Simulation summary

Calculations on O_i in the interfacial region of SiO<sub>2</sub> on Si(110) (distance to interface 1 = 4.8 Å, in a-SiO<sub>2</sub>, CN(Si) = 2 at q = 0, CN(Si) = 2 at q = -2) with HISS (remark: one site in one model; the defect moves or rebonds away from this site; not converged with the cell's size; its depth differs with its charge; the same calculation in HSE06 missed its lab check) yield an ε(0/-2) − E<sub>VBM</sub>, Si of 0.34 eV.

Calculations on H_i in the interfacial region of HfSiO<sub>4</sub> on Si(001) (0.2 Å into the amorphous HfSiO4 from interface 1, the upper (001) face of Si against HfSiO4, bonded to 1 Hf + 1 Si at charge +1, bonded to 1 Si at charge -1) with r²SCAN (remark: one site in one model; one charge is only metastable; includes a wider rearrangement of the stack; not converged with the cell's size; the same calculation in HSE06 missed its lab check) yield an ε(+1/-1) − E<sub>VBM</sub>, Si of 0.93 eV.

With r²SCAN, we obtain for H_i in the interfacial region of HfO<sub>2</sub> on Si(001) (amorphous HfO<sub>2</sub> against the lower Si(001) face, interface 2, 0.6 Å into the HfO<sub>2</sub>, with 1 O bond(s) at charge +1 and 1 Si bond(s) at charge -1) (remark: one site in one model; the same calculation in HSE06 missed its lab check) an ε(+1/-1) − E<sub>VBM</sub>, Si of 0.51 eV.

With HSE, we obtain for near-interface N vacancy in Si<sub>3</sub>N<sub>4</sub>/Si(111) (0.8 Å from interface 1 in a-Si<sub>3</sub>N<sub>4</sub>, coordinated by 3 Si) (remark: one site in one model; one charge is only metastable; this method missed its lab check) an ε(+1/0) − E<sub>VBM</sub>, Si of 1.35 eV, a CTL (+1/0) depth below the Si CBM of -0.23 eV, an ε(+1/0) − E<sub>VBM</sub>, a-Si<sub>3</sub>N<sub>4</sub> of 2.84 eV, a depth of the (+1/0) defect level below the conduction band edge of amorphous Si<sub>3</sub>N<sub>4</sub> of 1.60 eV, an ε(+1/-1) − E<sub>VBM</sub>, Si of 1.17 eV and a CTL (+1/-1) depth below the Si CBM of -0.04 eV.